Computed values

When the reaction F(g) → F(surface) on Au(100) + 0.7 F/nm² (adsorbed on the bare surface) (1.34 nm² cell) is calculated with rev-vdW-DF2//r2SCAN+rVV10 (remark: r2SCAN+rVV10 missed its lab check), the mean energy change of the reaction on going from zero to this coverage is -3.15 eV.
When the reaction HF(g) → HF(surface, split or whole) on originally bare (1-102) face of alpha-Al2O3 after uptake of 0.8 HF molecules per square nanometer (1.22 nm² cell) is calculated with RPBE//r2SCAN+rVV10 (remark: not checked against measurements), the mean energy change of the reaction on going from zero to this coverage is -1.75 eV.
When the reaction HF(g) → HF(surface, split or whole) on initially bare Si0.5Ge0.5(100), with buckled dimers (p(2×2)), after adsorbing 6.5 HF per nm² (1.23 nm² cell) is calculated with RPA@PBEsol//r2SCAN+rVV10 (remark: r2SCAN+rVV10 missed its lab check on metals; a rebuilt layer, which a real surface needn't reach; one random arrangement of the alloy), the mean energy change of the reaction on going from zero to this coverage is -2.04 eV.
We ran RPBE//r2SCAN+rVV10 on the reaction H2S(g) → S(surface) + H2(g) on rearranged form of bare C54-TiSi2(001), after adsorbing 7.7 S per nm² (1.57 nm² cell) (remark: not checked against measurements; a rebuilt layer, which a real surface needn't reach) and found that its mean energy change of the reaction on going from zero to this coverage is -1.22 eV.
We ran HSE06//r2SCAN+rVV10 on the reaction HF(g) → F(surface) + 1/2 H2(g) on initially clean, unterminated 4H-SiC(11-20) after adsorbing 18.6 nm⁻² of F (1.07 nm² cell) (remark: r2SCAN+rVV10 missed its lab check on metals; a rebuilt layer, which a real surface needn't reach) and found that its mean energy change of the reaction on going from zero to this coverage is -1.18 eV.
We ran RPBE//r2SCAN+rVV10 on the reaction O(surface) + F2(g) → 2 F(surface) + 1/2 O2(g) on rearranged, initially bare monoclinic ZrO2(001) surface in which 11.2 O atoms per nm² have each been replaced by 2 F (1.07 nm² cell) (remark: not checked against measurements; a rebuilt layer, which a real surface needn't reach) and found that its mean energy change of the reaction on going from zero to this coverage is -4.32 eV.
When the reaction O(surface) + H2S(g) → S(surface) + H2O(g) on initially bare tetragonal SrTiO3(001), SrO-ended, after replacing 9.9 O per nm² by S (1.21 nm² cell) is calculated with RPA@PBEsol//r2SCAN+rVV10 (remark: not checked against measurements; the slab may be too thin; this coverage is unstable against its neighbours, or a lower structure was missed), the mean energy change of the reaction on going from zero to this coverage is 0.12 eV.
When the reaction HCl(g) → HCl(surface, split or whole) on HfO2 (amorphous, initially bare) after HCl adsorption to a surface coverage of 10.0 per square nanometer (1.20 nm² cell) is calculated with HSE06//r2SCAN+rVV10 (remark: not checked against measurements; a rebuilt layer, which a real surface needn't reach; one patch of a glass that a learned potential made), the ΔE_r averaged over the coverage interval starting at 7.5 nm⁻² and ending at this coverage is -0.52 eV.
When the reaction HCl(g) → Cl(surface) + 1/2 H2(g) on clean GaN(10-10) surface after uptake of 12.2 Cl atoms/nm² (0.99 nm² cell) is calculated with rev-vdW-DF2//r2SCAN+rVV10 (remark: not checked against measurements; a rebuilt layer, which a real surface needn't reach), the mean energy change of the reaction on going from zero to this coverage is -0.47 eV.
We ran r2SCAN+rVV10 on the reaction N(surface) + 3 HF(g) → 3 F(surface) + NH3(g) on cubic TaN(100), bare before modification, with each of 5.2 N per nm² replaced by 3 F (0.77 nm² cell) (remark: not checked against measurements; a rebuilt layer, which a real surface needn't reach; r2SCAN+rVV10's magnetism here may be an artefact; the slab may be too thin; the starting surface has a lower form) and found that its mean energy change of the reaction on going from zero to this coverage is -4.07 eV and its ΔE_r averaged over the coverage interval starting at 2.6 nm⁻² and ending at this coverage is -3.36 eV.
We ran RPBE//r2SCAN+rVV10 on the reaction 1/2 F2(g) → F(surface) on Pd(111) + 11.4 F/nm² (adsorbed on the bare surface) (0.79 nm² cell) (remark: r2SCAN+rVV10 missed its lab check; a rebuilt layer, which a real surface needn't reach; its electronic state is in doubt; r2SCAN+rVV10's magnetism here may be an artefact) and found that its mean energy change of the reaction on going from zero to this coverage is -1.67 eV and its ΔE_r averaged over the coverage interval starting at 7.6 nm⁻² and ending at this coverage is -1.50 eV.
When the reaction 1/2 F2(g) → F(surface) on Ru(10-10) + 13.1 F/nm² (adsorbed on the bare surface) (0.92 nm² cell) is calculated with rev-vdW-DF2//r2SCAN+rVV10 (remark: r2SCAN+rVV10 missed its lab check; r2SCAN+rVV10's magnetism here may be an artefact), the mean energy change of the reaction on going from zero to this coverage is -2.99 eV and the ΔE_r averaged over the coverage interval starting at 8.7 nm⁻² and ending at this coverage is -2.70 eV.
When the reaction O(surface) + 2 HF(g) → 2 F(surface) + H2O(g) on pristine rutile SnO2(110) after substitution of 2 F for each of 3.1 O/nm² (1.29 nm² cell) is calculated with r2SCAN+rVV10 (remark: not checked against measurements; sensitive to the slab's thickness), the mean energy change of the reaction on going from zero to this coverage is -2.03 eV and the ΔE_r averaged over the coverage interval starting at 2.3 nm⁻² and ending at this coverage is -1.66 eV.
When the reaction NH2(surface) + 1/2 F2(g) → F(surface) + 1/2 N2(g) + H2(g) on α-cristobalite SiO2(101), reconstructed and bearing NH2, with 4.9 NH2 nm⁻² replaced by F (1.63 nm² cell) is calculated with RPBE//r2SCAN+rVV10 (remark: not checked against measurements; a rebuilt layer, which a real surface needn't reach; the surface is metastable, as it has a lower form), the mean energy change of the reaction on going from zero to this coverage is -2.72 eV.
When the reaction HF(g) → HF(surface, split or whole) on initially bare hexagonal La2O3(0001) after adsorption of 3.3 HF per nm² (1.20 nm² cell) is calculated with RPBE//r2SCAN+rVV10 (remark: not checked against measurements; a rebuilt layer, which a real surface needn't reach), the mean energy change of the reaction on going from zero to this coverage is -2.11 eV and the ΔE_r averaged over the coverage interval starting at 1.7 nm⁻² and ending at this coverage is -2.91 eV.
When the reaction Br(g) → Br(surface) on clean InP(110) surface after uptake of 5.4 Br atoms/nm² (1.47 nm² cell) is calculated with r2SCAN+rVV10 (remark: this method missed its lab check on metals; a rebuilt layer, which a real surface needn't reach), the mean energy change of the reaction on going from zero to this coverage is -2.93 eV.
When the reaction HCl(g) → HCl(surface, split or whole) on initially bare (111)-oriented Cu2O after a surface uptake of 9.7 × 10¹⁴ HCl/cm² (1.24 nm² cell) is calculated with RPBE//r2SCAN+rVV10 (remark: not checked against measurements; a rebuilt layer, which a real surface needn't reach), the mean energy change of the reaction on going from zero to this coverage is -0.92 eV and the ΔE_r averaged over the coverage interval starting at 7.3 nm⁻² and ending at this coverage is -0.76 eV.
We ran r2SCAN+rVV10 on the reaction S(g) → S(surface) on Cu(100) + 7.9 S/nm² (adsorbed on the bare surface) (1.01 nm² cell) (remark: this method missed its lab check) and found that its mean energy change of the reaction on going from zero to this coverage is -4.70 eV.
When the reaction HF(g) → HF(surface, split or whole) on AlN(0001), with three F for every four top Al atoms, after adsorbing 1.0 HF per nm² (1.00 nm² cell) is calculated with rev-vdW-DF2//r2SCAN+rVV10 (remark: not checked against measurements; a rebuilt layer, which a real surface needn't reach; the polar slab has an unscreened field), the mean energy change of the reaction on going from zero to this coverage is -1.50 eV.
We ran rev-vdW-DF2//r2SCAN+rVV10 on the reaction Br(g) → Br(surface) on initially unpassivated silicon (111), 2×2 adatom model with rest atoms, after adsorbing 10.4 bromine atoms per nm² (1.53 nm² cell) (remark: r2SCAN+rVV10 missed its lab check on metals; a rebuilt layer, which a real surface needn't reach) and found that its mean energy change of the reaction on going from zero to this coverage is -3.11 eV.
We ran (RPA+rSE)@PBEsol//r2SCAN+rVV10 on the reaction O(surface) + H2S(g) → S(surface) + H2O(g) on initially bare α-MoO3(010), after replacing 1.5 O per nm² by S (1.29 nm² cell) (remark: not checked against measurements; rSE may overbind here; the slab may be too thin) and found that its mean energy change of the reaction on going from zero to this coverage is -0.01 eV.
When the reaction H(surface) + 1/2 F2(g) → F(surface) + 1/2 H2(g) on diamond(100)-(2×1), with one H on each dimer atom, after replacing 11.9 H per nm² by F (1.01 nm² cell) is calculated with r2SCAN+rVV10 (remark: this method missed its lab check on metals), the mean energy change of the reaction on going from zero to this coverage is -1.92 eV.
When the reaction H2S(g) → S(surface) + H2(g) on initially bare Rh(111), after adsorbing 5.4 S per nm² (0.75 nm² cell) is calculated with RPBE//r2SCAN+rVV10 (remark: r2SCAN+rVV10 missed its lab check; r2SCAN+rVV10's magnetism here may be an artefact), the mean energy change of the reaction on going from zero to this coverage is -1.69 eV.
We ran rev-vdW-DF2//r2SCAN+rVV10 on the reaction HBr(g) → Br(surface) + 1/2 H2(g) on Mo(211) + 16.5 Br/nm² (adsorbed on the bare surface) (0.97 nm² cell) (remark: r2SCAN+rVV10 missed its lab check; a rebuilt layer, which a real surface needn't reach; r2SCAN+rVV10's magnetism here may be an artefact) and found that its mean energy change of the reaction on going from zero to this coverage is -1.06 eV.